{"formula": "MoTe₂", "case": "2D form", "xc": "HSE06@PBE", "remark": "doubtful: the step to a band edge, which was taken from another method's bands, may not hold here", "CBM depth below vacuum [eV]": 3.31}
{"formula": "BiSbSeTe₂", "case": "2D form, bilayer, parallel stacking, Te over Se", "xc": "PBEsol+D3", "remark": "doubtful", "CBM depth below vacuum [eV]": 4.58}
{"formula": "GaInSe₂", "case": "2D form, bilayer, parallel stacking, Se over Ga", "xc": "PBE+D3(BJ)", "remark": "doubtful", "CBM depth below vacuum [eV]": 4.35}
{"formula": "VTeSe", "case": "2D form", "xc": "GGA-PBE", "remark": "doubtful", "CBM depth below vacuum [eV]": 4.74}
{"formula": "InSe", "case": "2D form, bilayer, 180° twist, Se above a hollow site", "xc": "HSEsol", "CBM depth below vacuum [eV]": 4.46}
{"formula": "BeSiCS", "case": "2D form, bilayer, parallel stacking, S over Be", "xc": "PBE+D3", "remark": "doubtful", "CBM depth below vacuum [eV]": 4.77}
{"formula": "MoSTe", "case": "2D form, bilayer, 180° twist, S above a hollow site", "xc": "r²SCAN", "remark": "doubtful", "CBM depth below vacuum [eV]": 3.32}
{"formula": "CdI₂", "case": "2D form, 180°-twisted bilayer, I-on-I stacking", "xc": "r²SCAN", "CBM depth below vacuum [eV]": 3.84}
{"formula": "InS", "case": "2D form, 180°-twisted bilayer, S-on-S stacking", "xc": "PBE+D3(BJ)", "CBM depth below vacuum [eV]": 4.68}
{"formula": "Bi₂Te₃", "case": "2D form, bilayer, parallel stacking, Te over Te", "xc": "r2SCAN+rVV10", "CBM depth below vacuum [eV]": 4.35}
{"formula": "Ge₂SbScSe₅", "case": "2D form", "xc": "HSE03", "remark": "doubtful", "CBM depth below vacuum [eV]": 4.10}
{"formula": "GeBi₂SeTe₃", "case": "2D form, 2L, θ = 180°, Te atop Se", "xc": "LAK", "remark": "doubtful", "CBM depth below vacuum [eV]": 4.03}
{"formula": "In₂SeS", "case": "2D form, 2L, θ = 180°, Se atop S", "xc": "PBE+D3(BJ)", "remark": "doubtful", "CBM depth below vacuum [eV]": 4.84}
{"formula": "HfSSe", "case": "2D form, bilayer, parallel stacking, S over Hf", "xc": "GGA-PBEsol", "remark": "doubtful", "CBM depth below vacuum [eV]": 5.31}
{"formula": "PtS₂", "case": "2D form", "xc": "rev-vdW-DF2", "CBM depth below vacuum [eV]": 4.65}
{"formula": "Zn₂PI", "case": "2D form", "xc": "HSE06", "remark": "doubtful", "CBM depth below vacuum [eV]": 2.85}
{"formula": "CuI", "case": "2D form, bilayer, parallel stacking, I over Cu", "xc": "r2SCAN+D3(BJ)", "CBM depth below vacuum [eV]": 2.61}
{"formula": "InTe", "case": "2D form, bilayer, parallel stacking, Te over Te", "xc": "LDA", "CBM depth below vacuum [eV]": 4.11}
{"formula": "GaInSSe", "case": "2D form, bilayer, parallel stacking, Se above a hollow site", "xc": "HSE06+D3(BJ)", "remark": "doubtful", "CBM depth below vacuum [eV]": 4.51}
{"formula": "GaInS₂", "case": "2D form, 2L, θ = 180°, S atop Ga", "xc": "r2SCAN+D3(BJ)", "remark": "doubtful", "CBM depth below vacuum [eV]": 4.18}
{"formula": "BiSbSe₃", "case": "2D form, 2L, θ = 180°, Se atop Sb", "xc": "vdW-DF-C09", "remark": "doubtful", "CBM depth below vacuum [eV]": 4.96}
{"formula": "MoS₂", "case": "2D form, 2L, θ = 180°, S atop Mo", "xc": "GGA-PBE", "CBM depth below vacuum [eV]": 4.22}
{"formula": "Bi₂S₃", "case": "2D form", "xc": "HSE06@PBE", "CBM depth below vacuum [eV]": 5.07}
{"formula": "ZrSSe", "case": "2D form, bilayer, parallel stacking, S over Se", "xc": "PBE+D3(BJ)", "remark": "doubtful", "CBM depth below vacuum [eV]": 5.32}
{"formula": "WTe₂", "case": "2D form, 2L, θ = 180°, Te atop W", "xc": "HSE06@PBE", "CBM depth below vacuum [eV]": 3.31}
{"formula": "PtTe₂", "case": "2D form", "xc": "HSE06@PBE", "CBM depth below vacuum [eV]": 3.94}
{"formula": "SnS₂", "case": "2D form, bilayer, parallel stacking, S over Sn", "xc": "PBE+D3(BJ)", "CBM depth below vacuum [eV]": 5.38}
{"formula": "Bi₂Se₂Te", "case": "2D form", "xc": "PBE+D3(BJ)", "CBM depth below vacuum [eV]": 4.71}
{"formula": "HfSe2", "case": "sheet, two layers, turned 180°, Se over a hollow", "xc": "rSCAN", "CBM depth below vacuum [eV]": 5.61}
{"formula": "BiSbTe₃", "case": "2D form, 180°-twisted bilayer, Te-on-Te stacking", "xc": "HSE06@PBE", "remark": "doubtful", "CBM depth below vacuum [eV]": 4.10}
{"formula": "GaSe", "case": "2D form", "xc": "HSE06@PBE", "CBM depth below vacuum [eV]": 3.48}
{"formula": "WS₂", "case": "2D form, 2L, θ = 180°, S atop W", "xc": "SCAN", "CBM depth below vacuum [eV]": 4.00}